Calculated properties

Calculations on orthorhombic YFeGeSi in Cmcm, No. 63 with r²SCAN yield a maximum local magnetic moment of 2.77 μ_B, a Js of 0.00 T, a spin polarization ratio at the Fermi energy (absolute value) of 0.00 % and a magnetic energy difference ΔE = E_other − EFM (lowest-energy other order) of -6 meV per magnetic atom.
With r2SCANh, we obtain for tetragonal Ca2Nd2Cu3O8 in I4/mmm, No. 139 a ΔHf of -2.40 eV per atom.